DFT results

With r2SCAN with half a core hole, we obtain for an O atom (of a hydroxyl; neighbours Ga at 1.90 Å (which has 4 O), In at 2.61 Å (6 O); H at 0.984 Å; 0.98 Å from the defect) at interstitial H (charge +1; as a hydroxyl; nearest metals Ga at 2.4 Å, In at 2.6 Å, In at 2.7 Å, In at 2.8 Å and In at 3.1 Å) in non-crystalline In–Ga–Zn oxide with [In]:[Ga]:[Zn] = 2:1:3 (remark: such values missed their lab check; a learned potential made the glass) an O K-edge XAS onset shift vs. the same atom in the defect-free structure of 1.87 eV and an O K-edge XANES centroid shift (same atom, with defect minus without) of 1.46 eV.
Calculations on an O atom (neighbours In at 2.02 Å (which has 5 O), In at 2.09 Å (5 O), In at 2.10 Å (3 O); 2.88 Å from the defect) at an O vacancy (charge 0; the missing O was bonded to 1 In and 2 Zn; nearest metals In at 1.7 Å, Zn at 1.7 Å, Zn at 2.6 Å, In at 3.5 Å and In at 3.6 Å) in amorphous indium-zinc oxide (5:1 In:Zn) with LAK with a full core hole on r2SCAN geometries (remark: such values missed their lab check; a learned potential made the glass) yield an O K-edge XAS onset shift vs. the same atom in the defect-free structure of -0.12 eV and an O K-edge XANES centroid shift (same atom, with defect minus without) of -0.15 eV.
With r2SCAN with a full core hole, we obtain for the O atom (of those within 4 Å) whose 1s level changes most at an O vacancy (charge +2) in amorphous InGaZnO4 (cooled at 270 K/ps) (remark: such values missed their lab check; a learned potential made the glass; some sites aren't minima in HSE06; some sites include a lasting rearrangement of the glass) an O K-edge absorption onset shift relative to the same atom without the defect, maximum over 34 sites of 0.70 eV, an O K-edge NEXAFS onset shift scatter (1σ, N = 34 sites) of 0.51 eV, an average defect-induced shift in the oxygen K-edge absorption onset over the 4 sites with 2 In and 1 Ga bonded neighbours, each referenced to the same atom without the defect of -0.57 eV, an average defect-induced shift in the oxygen K-edge absorption onset over the 3 sites with 2 In and 2 Zn bonded neighbours, each referenced to the same atom without the defect of 0.44 eV, an average defect-induced shift in the oxygen K-edge absorption onset over the 6 sites with 1 In and 2 Ga bonded neighbours, each referenced to the same atom without the defect of -0.13 eV and an average defect-induced shift in the absorption onset of the O K edge, same atom with and without the defect, for the 5 absorbing sites bonded to 1 In, 1 Ga and 2 Zn of -0.07 eV.
With LAK with a full core hole on r2SCAN geometries, we obtain for an O atom (of a hydroxyl; neighbours Zn at 1.94 Å (which has 4 O), Zn at 1.99 Å (5 O), Zn at 2.07 Å (5 O); H at 0.991 Å; 0.99 Å from the defect) at interstitial H (charge +1; as a hydroxyl; nearest metals Zn at 2.3 Å, Zn at 2.4 Å, Zn at 2.5 Å, Ga at 2.8 Å and Zn at 2.8 Å) in non-crystalline In–Ga–Zn oxide with [In]:[Ga]:[Zn] = 1:3:6 (remark: such values missed their lab check; a learned potential made the glass) an O K-edge XAS onset shift vs. the same atom in the defect-free structure of 2.36 eV and an O K-edge XANES centroid shift (same atom, with defect minus without) of 1.09 eV.
Calculations on an O atom (neighbours Ga at 1.91 Å (which has 4 O), Ga at 1.95 Å (4 O), In at 2.15 Å (5 O); 1.7 Å from the defect) at an O vacancy (charge +2; the missing O was bonded to 1 In and 2 Ga; nearest metals Ga at 1.8 Å, In at 2.1 Å, Ga at 2.6 Å, Ga at 3.2 Å and In at 3.3 Å) in amorphous indium-gallium oxide (1:2 In:Ga) with LAK with a full core hole on r2SCAN geometries (remark: such values missed their lab check; a learned potential made the glass; includes a lasting rearrangement of the glass) yield an O K-edge XAS onset shift vs. the same atom in the defect-free structure of -0.08 eV and an O K-edge XANES centroid shift (same atom, with defect minus without) of 0.29 eV.
With r2SCAN with a full core hole, we obtain for an O atom (of a hydroxyl; neighbours Zn at 1.92 Å (which has 4 O), Zn at 2.08 Å (5 O), Zn at 2.09 Å (4 O); H at 1.003 Å; 1.0 Å from the defect) at interstitial H (charge +1; as a hydroxyl; nearest metals Zn at 2.5 Å, Zn at 2.6 Å, Zn at 2.6 Å, Zn at 2.7 Å and Zn at 2.7 Å) in amorphous Ga-Zn oxide (Ga:Zn = 1:5) (remark: such values missed their lab check; a learned potential made the glass; includes a lasting rearrangement of the glass) an O K-edge XAS onset shift vs. the same atom in the defect-free structure of 1.70 eV and an O K-edge XANES centroid shift (same atom, with defect minus without) of 0.90 eV.
With r2SCAN with a full core hole, we obtain for an O atom (neighbours Ga at 1.86 Å (which has 4 O), Ga at 1.89 Å (4 O), Ga at 1.98 Å (3 O); 3.29 Å from the defect) at an O vacancy (charge 0; the missing O was bonded to 2 In, 1 Ga and 1 Zn; nearest metals In at 1.7 Å, Ga at 1.8 Å, In at 2.7 Å, Zn at 2.7 Å and Ga at 3.6 Å) in non-crystalline In–Ga–Zn oxide with [In]:[Ga]:[Zn] = 3:1:2 (remark: such values missed their lab check; a learned potential made the glass) an O K-edge XAS onset shift vs. the same atom in the defect-free structure of -0.66 eV and an O K-edge XANES centroid shift (same atom, with defect minus without) of -0.18 eV.
Calculations on an O atom (of a hydroxyl; neighbours Zn at 1.99 Å (which has 4 O), Zn at 2.00 Å (4 O), Zn at 2.15 Å (4 O); H at 0.987 Å; 0.99 Å from the defect) at interstitial H (charge +1; as a hydroxyl; nearest metals Zn at 2.3 Å, Zn at 2.5 Å, Zn at 2.5 Å, In at 2.6 Å and Zn at 2.7 Å) in amorphous indium-zinc oxide (1:2 In:Zn) with r2SCAN with half a core hole (remark: such values missed their lab check; a learned potential made the glass) yield an O K-edge XAS onset shift vs. the same atom in the defect-free structure of 2.19 eV and an O K-edge XANES centroid shift (same atom, with defect minus without) of 1.63 eV.
Calculations on an O atom (neighbours Ga at 1.87 Å (which has 4 O), Ga at 1.90 Å (4 O), Ga at 2.03 Å (4 O); 2.38 Å from the defect) at an O vacancy (charge 0; the missing O was bonded to 1 In and 2 Ga; nearest metals Ga at 1.4 Å, In at 1.7 Å, Ga at 2.6 Å, Ga at 3.5 Å and Ga at 3.5 Å) in amorphous In-Ga oxide (In:Ga = 1:5) with r2SCAN with a full core hole (remark: such values missed their lab check; a learned potential made the glass; includes a lasting rearrangement of the glass) yield an O K-edge XAS onset shift vs. the same atom in the defect-free structure of 0.07 eV and an O K-edge XANES centroid shift (same atom, with defect minus without) of 0.10 eV.
With r2SCAN with a full core hole, we obtain for an O atom (neighbours Ga at 1.86 Å (which has 4 O), In at 2.09 Å (5 O), In at 2.22 Å (5 O); 2.57 Å from the defect) at an O vacancy (charge 0; the missing O was bonded to 3 In and 1 Ga; nearest metals Ga at 1.6 Å, In at 2.0 Å, In at 2.3 Å, In at 2.7 Å and Ga at 3.4 Å) in amorphous indium-gallium oxide (3:1 In:Ga) (remark: such values missed their lab check; a learned potential made the glass; it may ionize in a larger cell) an O K-edge XAS onset shift vs. the same atom in the defect-free structure of -0.43 eV and an O K-edge XANES centroid shift (same atom, with defect minus without) of -0.08 eV.
Calculations on an O atom (neighbours Ga at 1.90 Å (which has 4 O), Ga at 1.94 Å (4 O), Ga at 2.03 Å (6 O), In at 2.38 Å (6 O); 3.9 Å from the defect) at an O vacancy (charge +2; the missing O was bonded to 3 Ga; nearest metals Ga at 2.2 Å, Ga at 2.2 Å, Ga at 2.8 Å, Ga at 2.9 Å and Ga at 3.5 Å) in amorphous indium-gallium oxide (1:1 In:Ga) with r2SCAN with half a core hole (remark: such values missed their lab check; a learned potential made the glass) yield an O K-edge XAS onset shift vs. the same atom in the defect-free structure of 0.38 eV and an O K-edge XANES centroid shift (same atom, with defect minus without) of -0.19 eV.
Calculations on an O atom (neighbours Zn at 1.94 Å (which has 4 O), Zn at 1.96 Å (4 O), Zn at 2.01 Å (4 O), Zn at 2.01 Å (3 O); 2.4 Å from the defect) at an O vacancy (charge 0; the missing O was bonded to 2 In and 1 Zn; nearest metals Zn at 1.2 Å, In at 1.9 Å, In at 2.1 Å, Zn at 3.2 Å and Zn at 3.4 Å) in amorphous indium-zinc oxide (1:3 In:Zn) with LAK with a full core hole on r2SCAN geometries (remark: such values missed their lab check; a learned potential made the glass) yield an O K-edge XAS onset shift vs. the same atom in the defect-free structure of 0.14 eV and an O K-edge XANES centroid shift (same atom, with defect minus without) of -0.10 eV.
With r2SCAN with a full core hole, we obtain for an O atom (neighbours Ga at 1.96 Å (which has 4 O), In at 2.22 Å (5 O), In at 2.27 Å (5 O), In at 2.30 Å (6 O); 2.42 Å from the defect) at an O vacancy (charge +2; the missing O was bonded to 4 In; nearest metals In at 2.2 Å, In at 2.4 Å, In at 2.6 Å, Ga at 2.7 Å and In at 2.8 Å) in non-crystalline In–Ga–Zn oxide with [In]:[Ga]:[Zn] = 2:3:1 (remark: such values missed their lab check; a learned potential made the glass) an O K-edge XAS onset shift vs. the same atom in the defect-free structure of 0.14 eV and an O K-edge XANES centroid shift (same atom, with defect minus without) of 0.02 eV.
Calculations on an O atom (neighbours Ga at 1.84 Å (which has 4 O), Ga at 1.96 Å (5 O), Zn at 2.02 Å (4 O); 1.92 Å from the defect) at an O vacancy (charge +2; the missing O was bonded to 2 Ga and 1 Zn; nearest metals Ga at 1.9 Å, Ga at 2.0 Å, Zn at 2.2 Å, Zn at 3.1 Å and Ga at 3.2 Å) in amorphous gallium-zinc oxide (1:1 Ga:Zn) with LAK with a full core hole on r2SCAN geometries (remark: such values missed their lab check; a learned potential made the glass) yield an O K-edge XAS onset shift vs. the same atom in the defect-free structure of 0.32 eV and an O K-edge XANES centroid shift (same atom, with defect minus without) of -0.16 eV.
Calculations on an O atom (neighbours Ga at 1.82 Å (which has 4 O), Ga at 1.83 Å (4 O), Zn at 2.02 Å (4 O); 2.28 Å from the defect) at an O vacancy (charge +2; the missing O was bonded to 3 Ga; nearest metals Ga at 2.3 Å, Ga at 2.4 Å, Ga at 2.7 Å, Zn at 2.9 Å and Ga at 3.1 Å) in amorphous Ga-Zn oxide (Ga:Zn = 2:1) with r2SCAN with a full core hole (remark: such values missed their lab check; a learned potential made the glass; includes a lasting rearrangement of the glass) yield an O K-edge XAS onset shift vs. the same atom in the defect-free structure of 0.03 eV and an O K-edge XANES centroid shift (same atom, with defect minus without) of -0.40 eV.
With LAK with a full core hole on r2SCAN geometries, we obtain for an O atom (neighbours In at 2.19 Å (which has 6 O), In at 2.20 Å (5 O), In at 2.25 Å (6 O), In at 2.30 Å (6 O); 2.02 Å from the defect) at an O vacancy (charge +2; the missing O was bonded to 2 In and 2 Ga; nearest metals Ga at 2.3 Å, Ga at 2.3 Å, In at 2.4 Å, In at 2.4 Å and In at 3.6 Å) in amorphous indium-gallium oxide (2:1 In:Ga) (remark: such values missed their lab check; a learned potential made the glass) an O K-edge XAS onset shift vs. the same atom in the defect-free structure of 0.10 eV and an O K-edge XANES centroid shift (same atom, with defect minus without) of -0.67 eV.
With LAK with a full core hole on r2SCAN geometries, we obtain for an O atom (neighbours Ga at 1.86 Å (which has 3 O), Zn at 1.96 Å (4 O), Zn at 2.02 Å (5 O), Zn at 2.03 Å (5 O); 2.9 Å from the defect) at an O vacancy (charge 0; the missing O was bonded to 1 In, 1 Ga and 2 Zn; nearest metals Ga at 1.4 Å, Zn at 1.6 Å, Zn at 1.7 Å, In at 2.7 Å and Zn at 3.3 Å) in non-crystalline In–Ga–Zn oxide with [In]:[Ga]:[Zn] = 5:1:6 (remark: such values missed their lab check; a learned potential made the glass) an O K-edge XAS onset shift vs. the same atom in the defect-free structure of -0.50 eV and an O K-edge XANES centroid shift (same atom, with defect minus without) of 0.12 eV.
With r2SCAN with a full core hole, we obtain for an O atom (of a hydroxyl; neighbours In at 2.18 Å (which has 6 O), In at 2.19 Å (6 O); H at 0.970 Å; 0.97 Å from the defect) at interstitial H (charge +1; as a hydroxyl; nearest metals In at 2.7 Å, In at 2.8 Å, Zn at 2.9 Å, Zn at 2.9 Å and Ga at 3.1 Å) in non-crystalline In–Ga–Zn oxide with [In]:[Ga]:[Zn] = 1:1:2 (remark: such values missed their lab check; a learned potential made the glass) an O K-edge XAS onset shift vs. the same atom in the defect-free structure of 1.89 eV and an O K-edge XANES centroid shift (same atom, with defect minus without) of 0.88 eV.
With r2SCAN with a full core hole, we obtain for an O atom (of a hydroxyl; neighbours Zn at 2.08 Å (which has 4 O), Zn at 2.08 Å (4 O), In at 2.17 Å (6 O); H at 0.987 Å; 0.99 Å from the defect) at interstitial H (charge +1; as a hydroxyl; nearest metals Zn at 2.5 Å, Zn at 2.5 Å, In at 2.6 Å, In at 2.7 Å and In at 2.8 Å) in non-crystalline In–Ga–Zn oxide with [In]:[Ga]:[Zn] = 1:3:2 (remark: such values missed their lab check; a learned potential made the glass) an O K-edge XAS onset shift vs. the same atom in the defect-free structure of 2.23 eV and an O K-edge XANES centroid shift (same atom, with defect minus without) of 0.95 eV.
Calculations on an O atom (of a hydroxyl; neighbours Zn at 2.04 Å (which has 5 O), In at 2.23 Å (6 O), In at 2.38 Å (7 O); H at 0.970 Å; 0.97 Å from the defect) at interstitial H (charge +1; as a hydroxyl; nearest metals In at 2.5 Å, In at 2.7 Å, In at 2.7 Å, In at 2.7 Å and Zn at 2.7 Å) in non-crystalline In–Ga–Zn oxide with [In]:[Ga]:[Zn] = 2:2:1 with LAK with a full core hole on r2SCAN geometries (remark: such values missed their lab check; a learned potential made the glass; includes a lasting rearrangement of the glass) yield an O K-edge XAS onset shift vs. the same atom in the defect-free structure of 2.36 eV and an O K-edge XANES centroid shift (same atom, with defect minus without) of 1.04 eV.
With r2SCAN with half a core hole, we obtain for an O atom (of a hydroxyl; neighbours Ga at 1.91 Å (which has 4 O), Ga at 2.05 Å (6 O), Ga at 2.30 Å (6 O); H at 0.976 Å; 0.98 Å from the defect) at interstitial H (charge +1; as a hydroxyl; nearest metals Ga at 2.3 Å, Ga at 2.4 Å, Ga at 2.7 Å, Ga at 2.7 Å and Ga at 3.0 Å) in amorphous form of Ga2O3 (remark: such values missed their lab check; a learned potential made the glass) an O K-edge XAS onset shift vs. the same atom in the defect-free structure of 1.93 eV and an O K-edge XANES centroid shift (same atom, with defect minus without) of 0.80 eV.
With LAK with a full core hole on r2SCAN geometries, we obtain for an O atom (neighbours Zn at 2.07 Å (which has 4 O), In at 2.11 Å (4 O), In at 2.12 Å (4 O), Zn at 2.23 Å (4 O); 2.32 Å from the defect) at an O vacancy (charge +2; the missing O was bonded to 3 In and 1 Zn; nearest metals In at 2.3 Å, In at 2.4 Å, In at 2.7 Å, Zn at 2.8 Å and Zn at 3.2 Å) in amorphous indium-zinc oxide (1:5 In:Zn) (remark: such values missed their lab check; a learned potential made the glass) an O K-edge XAS onset shift vs. the same atom in the defect-free structure of -0.18 eV and an O K-edge XANES centroid shift (same atom, with defect minus without) of -0.54 eV.
Calculations on an O atom (neighbours Ga at 1.89 Å (which has 4 O), In at 2.22 Å (6 O), Zn at 2.25 Å (5 O), In at 2.46 Å (6 O), In at 2.54 Å (4 O); 3.01 Å from the defect) at an O vacancy (charge 0; the missing O was bonded to 1 In, 1 Ga and 1 Zn; nearest metals In at 1.8 Å, Ga at 2.5 Å, Zn at 2.6 Å, Zn at 2.7 Å and In at 3.3 Å) in non-crystalline In–Ga–Zn oxide with [In]:[Ga]:[Zn] = 3:2:1 with LAK with a full core hole on r2SCAN geometries (remark: such values missed their lab check; a learned potential made the glass; it may ionize in a larger cell) yield an O K-edge XAS onset shift vs. the same atom in the defect-free structure of -0.62 eV and an O K-edge XANES centroid shift (same atom, with defect minus without) of -0.05 eV.
With r2SCAN with a full core hole, we obtain for an O atom (of a hydroxyl; neighbours Zn at 1.96 Å (which has 4 O), Zn at 2.06 Å (4 O), In at 2.22 Å (6 O); H at 0.984 Å; 0.98 Å from the defect) at interstitial H (charge +1; as a hydroxyl; nearest metals Zn at 2.4 Å, Zn at 2.4 Å, In at 2.7 Å, In at 2.9 Å and Ga at 3.0 Å) in non-crystalline In–Ga–Zn oxide with [In]:[Ga]:[Zn] = 3:1:1 (remark: such values missed their lab check; a learned potential made the glass) an O K-edge XAS onset shift vs. the same atom in the defect-free structure of 2.07 eV and an O K-edge XANES centroid shift (same atom, with defect minus without) of 1.00 eV.
Calculations on an O atom (neighbours In at 2.17 Å (which has 6 O), In at 2.20 Å (3 O), In at 2.23 Å (6 O), In at 2.34 Å (6 O); 3.5 Å from the defect) at an O vacancy (charge 0; the missing O was bonded to 3 In; nearest metals In at 1.7 Å, In at 1.8 Å, In at 2.8 Å, In at 3.3 Å and In at 3.7 Å) in amorphous indium-zinc oxide (2:1 In:Zn) with r2SCAN with half a core hole (remark: such values missed their lab check; a learned potential made the glass) yield an O K-edge XAS onset shift vs. the same atom in the defect-free structure of -0.83 eV and an O K-edge XANES centroid shift (same atom, with defect minus without) of -0.27 eV.
Calculations on an O atom (neighbours In at 2.03 Å (which has 4 O), Zn at 2.07 Å (5 O), In at 2.08 Å (5 O); 2.81 Å from the defect) at an O vacancy (charge 0; the missing O was bonded to 4 In; nearest metals In at 2.0 Å, In at 2.1 Å, In at 2.5 Å, In at 2.7 Å and Ga at 3.4 Å) in non-crystalline In–Ga–Zn oxide with [In]:[Ga]:[Zn] = 4:1:1 with r2SCAN with half a core hole (remark: such values missed their lab check; a learned potential made the glass) yield an O K-edge XAS onset shift vs. the same atom in the defect-free structure of -0.57 eV and an O K-edge XANES centroid shift (same atom, with defect minus without) of -0.17 eV.